The etch step *CuF + *F → CuF2(g) (the Cu is an adatom, and takes F from the terrace) on Cu(100) with a terrace F density of 1.0 per nm² (periodic surface cell, 1.01 nm² in area) was studied in rev-vdW-DF2//r2SCAN+rVV10 (remark: not checked against measurements), where its reaction energy to the adsorbed products, before desorption equals -0.18 eV. Within vdW-DF2, pyridine adsorbed on bare TiN(111), ending in Ti (intact molecule, surface coverage 1.08 nm^-2) is found to have a shortest N-Ti bond length between adsorbate and surface of 2.18 angstrom. Within PBEsol, a SrTiO3-based perovskite alloy with 1 Al on the Ti sublattice and 1 F on the O sublattice per 8 formula units (most stable configuration found, fully relaxed, P1 symmetry, pseudocubic a ≤ b ≤ c, clamped single-domain values at 0 K) (remark: the same calculation in r2SCAN+rVV10 missed its lab check; a very soft mode makes the permittivity uncertain along one axis; the cell is polar, so this may be a frozen ferroelectric's response; its symmetry isn't settled; omits the quantum motion that keeps real SrTiO3 non-polar) is found to have a mean static dielectric constant ε0 of 202, a static k-value in the a direction of 253, a zero-frequency dielectric constant for E ∥ b of 242 and a c-axis static κ of 113. Within PBE0-D3(BJ)//ωB97X-D3(BJ), the gas-phase dissociative ionization e⁻ + MgCl(OtBu) → MgCl + OtBu⁺ (rearranged) + 2 e⁻ (remark: not checked against measurements) is found to have a thermochemical threshold at 0 K of 9.76 eV. Within HSE06 ΔSCF on r2SCAN+rVV10 geometries, a Cl atom (bonded to Hf; one of 2 alike) of intact adsorbed HfCl4 on bare InP(110) surface (coverage = 0.68/nm2) (remark: its lab check passed, but had no case like this) is found to have a Cl 2p3/2 BE (vs. E_vac of the adsorbate-free surface, one-point calibration to experiment) of 203.62 eV. Within transition-state theory on ωB97M-V//r2SCAN+rVV10, dichlorobis(cyclopentadienyl)hafnium adsorbed on a full inhibitor layer of acetylacetone (enol) (bound by Hacac + OH* → C5H7O2* + H2O; 3.3 per nm²), less one molecule per cell, on amorphous HfO2 with 6.7 OH/nm² (1.19 nm² of surface per supercell) (remark: not checked against measurements; one patch of a glass that a learned potential made; with estimated vibrations) is found to have an Arrhenius activation energy Ea,des for desorption of the intact molecule, T = 250 °C of 0.67 eV, a log10 of the rate coefficient for molecular desorption in s⁻¹ at 150 °C of 9.7, a log10 of the rate coefficient for molecular desorption in s⁻¹ at 250 °C of 11.2 and a log10 of the rate coefficient for molecular desorption in s⁻¹ at 350 °C of 12.2. CH3N(CH3)CCH2 adsorbed on Al/Ni-terminated NiAl(110) was studied in RPBE//rev-vdW-DF2 (remark: the same calculation in rev-vdW-DF2 missed its lab check), where its E_f [CH4(g)/NH3(g)/H2(g) reference] equals 5.79 eV. Within LAK with a full core hole on r2SCAN geometries, an O atom (neighbours Ga at 1.81 Å (which has 4 O), In at 2.01 Å (5 O), Zn at 2.07 Å (4 O)) in a-In–Ga–Zn–O with cation ratio In:Ga:Zn = 2:2:1 (non-defective cell, melt-quench realization 4, spectrum broadened by 1 eV, photon energies calibrated using the experimental ZnO peak) (remark: not checked against measurements; a learned potential made the glass) is found to have a cross section at the 1st of 2 maxima in the O K-edge NEXAFS spectrum of 0.84 Mb and a peak absorption cross section at the oxygen K edge (2nd peak out of 2) of 0.71 Mb.